Computed values

PET-OMat-S (machine-learned potential) run on Y3Sc2GaN6 in P2/m finished: lowest optical phonon at the zone centre (negative if imaginary) = -85.27 cm⁻¹
GFN1-xTB (tight binding) run on Ga2Al3As4Sb in R3m, +3.6% biaxial strain in the (10-10) plane finished: volume = 24.3 Å³ per atom
PBEsol run on Hf2Zr2S3Se5, 2D sheet finished: mean distance to the nearest neighbour = 2.595 Å, height between the outermost atoms = 3.291 Å, lattice constant a = 3.683 Å, lattice constant b = 12.74 Å, mean distance from the Zr site to its 6 nearest neighbours = 2.654 Å
LDA run on SnO2 in Fm-3m, on the lattice of VO2 finished: mean distance to the nearest neighbour = 2.015 Å, mean distance from the Sn site to its 8 nearest neighbours = 2.015 Å
PBEsol run on tetragonal TaVSe5 in I4mm, No. 107 finished: volume = 36.2 Å³ per atom
PBE+D3(BJ) run on InGaS2 in P-6m2 finished: hole mass (harmonic mean over directions) = 0.368 m_e, shear modulus (Hill average) = 19.03 GPa, Young's modulus (Hill average) = 47.65 GPa, elastic constant C11 = 88.22 GPa, elastic constant C12 = 28.19 GPa
GLLB-SC run on orthorhombic Li5PS4Cl2 in Amm2, No. 38, (001) biaxial strain, ε = +1% finished: mean electron effective mass = 1.24 electron masses
PBE+D3(BJ) run on rhombohedral InSbSe2Te in R3m, No. 160, (0001) biaxial strain, ε = -1% finished: strain normal to the (0001) plane = 1.164 %
MACE-MPA-0 (machine-learned potential) run on trigonal LiPbLaHf3O9 in P3m1, No. 156 finished: volume = 14.3 Å³ per atom
PBE run on rhombohedral CaFe2ZrO6 in R3, No. 146 finished: volume = 11.3 Å³ per atom
GFN1-xTB (tight binding) run on monoclinic Al4NPAs2 in Cm, No. 8, (001) plane strained biaxially by +3%, remaining dimensions unchanged finished: energy relative to the unstrained cell = 16.04 meV/atom, mean in-plane stress, positive in tension = 4.219 GPa
PBE+U run on trigonal GdAlO3 (gadolinium aluminate) in P3m1, No. 156 finished: largest spin moment on one atom = 6.991 μB [expt.: GdAlO3 (Pnma): ordered moment = 6.1 μB (for Gd, below 0.83 of the Néel temperature, neutron diffraction)]
PBE+D3(BJ) run on monoclinic GaB5N3Sb3 in C2, No. 5, under an applied pressure of 6 GPa finished: volume = 15.0 Å³ per atom
PBE run on trigonal NbWAl10 in P312, No. 149, (0001) biaxial strain, ε = -0.75% finished: lattice constant a = 4.919 Å, lattice constant c = 9.010 Å, density = 4.806 g/cm³, mean distance to the nearest neighbour = 2.774 Å, shortest distance from Nb to its first shell of neighbours = 2.806 Å, longest distance from Nb to its first shell of neighbours = 2.840 Å
PBE+U run on Li2Mn2Si2O7 in Ama2 finished: largest spin moment on one atom = 4.640 μB
rev-vdW-DF2 run on tetragonal PbZrO3 (lead zirconium oxide) in P4mm, No. 99 finished: hole mass (harmonic mean over directions) = 0.592 m_e